When Sr₂CuZnN (space group P4/mmm) is calculated with DFT-PBEsol, the energy of formation is -0.26 eV/atom.

We ran DFT-r2SCAN on ZnHgPb₂O₆ (space group R3) and found that its lattice constant a is 5.607 Å, its lattice constant c is 14.63 Å, its density is 9.709 g/cm³ and its mean distance to the nearest neighbour is 2.119 Å.

We ran r2SCAN+SOC on Sc₄Ir₃ (space group R3̄m) and found that its volume is 18.6 Å³/atom.

We ran DFT-PBEsol on Ba₂CrSbO₆ (space group Fm3̄m) (under biaxial strain of -0.75% in the (111) plane) and found that its lowest optical phonon at the zone centre (negative if imaginary) is -63.56 cm⁻¹.

When TiCo4Cu3 (space group I4/mmm) (on the lattice of TiCo4Al3) is calculated with SOGGA, the density of states within about 0.2 eV of the Fermi level is 1.077 states/eV per atom, the spin polarisation near the Fermi level is -73.96 % and the largest spin moment on one atom is 0.897 μB.

When AgAlSTe (space group I212121) is calculated with DFT-PBEsol, the volume is 24.9 Å³/atom.

We ran DFT-PBEsol on Ca2PdAu (space group Fm-3m) (remark: without LO-TO splitting) and found that its top optical phonon is 216 cm-1.

When 1T-vanadium(IV) sulfide (space group P3̄m1) (under uniaxial strain of +2.4% in the [112̄0] direction) is calculated with r2SCAN+D3(BJ), the density of states within about 0.2 eV of the Fermi level is 0.342 states/eV per atom, the mean Fermi velocity is 1.440 10⁵ m/s, the spin polarisation near the Fermi level is 86.91 %, the largest spin moment on one atom is 1.126 μB, the energy relative to the unstrained cell is 3.921 meV/atom and the uniaxial stress, positive in tension is 2.786 GPa.

When In₆AlN₇ (space group I4̄m2) is calculated with DFT-PBEsol, the elastic constant C44 is 85.20 GPa, the Poisson's ratio (Hill average) is 0.321, the Vickers hardness (empirical estimate) is 8.834 GPa, the longitudinal speed of sound in a polycrystal is 5.801 km/s, the transverse speed of sound in a polycrystal is 2.981 km/s and the elastic Debye temperature is 406.1 K.

We ran DFT-HSE06 on Mg₃Cu₂Tl (space group P4/mmm) and found that its theoretical band gap is 0.00 eV.

We ran DFT-r2SCAN on Zr2Ta2SiGe (space group Imma) (-1% biaxial strain in the (001) plane) and found that its density of states within about 0.4 eV of the Fermi level is 0.365 states/eV per atom, its energy relative to the unstrained cell is 4.293 meV/atom and its mean in-plane stress, positive in tension is -3.822 GPa.

When KSeO₂H (space group P2₁/m) (at the lattice parameters of KSeO₂F) is calculated with DFT-PBEsol, the lowest optical phonon at the zone centre (negative if imaginary) is 55.94 cm⁻¹.